Computed values

Calculations on K3AgBr4 (potassium silver bromide) [R3m] with r2SCAN+rVV10 yield a highest piezoelectric coupling k² for thickness-longitudinal vibration of 2.5 %, a piezoelectric charge coefficient d_33 along the direction of its maximum of 7.5 pC/N, a piezoelectric coefficient e_33 along the direction of its maximum of 0.20 C/m², a g_33,max of 172.5 mV m/N, a hydrostatic charge constant (d_h) of 11.1 pC/N and a highest piezoelectric charge constant in shear of 16.1 pC/N.
Calculations on MgAl2HfN4 [R-3m] with DFT (r2SCAN) yield a net magnetic moment μ of 0.00 μB per atom.